PBEsol on HSE06 geometries predicts that the S_C-Si_C associate in diamond (carbon) (charge -1, spin 1/2, about Cs symmetry, nucleus: C with 4 C at 1.53 to 1.55 Å, 2.36 Å from the atom with the most spin, mean of 2 alike) has a carbon-13 contact hyperfine coupling of 24.2 MHz, an anisotropic ¹³C HFC A_aniso (A∥ = A_iso + 2A_aniso) of 0.92 MHz and a spin-up minus spin-down electron count in the atom's Voronoi cell of 0.017 electrons.